First-principles data

[Boltzmann equation in r2SCAN+U] MgMnVF6 [P42nm], temperature: 300 (remark: without scattering by spins): average lattice thermal conductivity at 300 K (r2SCAN+U) = 7.80 W/(m K), lattice thermal conductivity along the least conductive direction at 300 K (BTE, r2SCAN+U) = 7.27 W/(m K), ratio of maximum to minimum directional lattice thermal conductivity at 300 K from the Boltzmann transport equation with r2SCAN+U = 1.20